Calculated properties

Compound & Space group & System & Theory & Mean nearest-neighbour distance [Å] & ⟨d⟩ from the C site to its 6 NNs [Å] \\
\hline
Y3C & R-3c & using the Y3O cell parameters & r²SCAN & 2.462 & 2.462 \\